Calculated properties

crystal  case  method  remark  d(Au–Si) for the 6 closest Si atoms [Å]
c-Si  interstitial gold atom, in the q = +1 charge state  HSE06  from a small supercell, whose images affect the defect strongly  2.44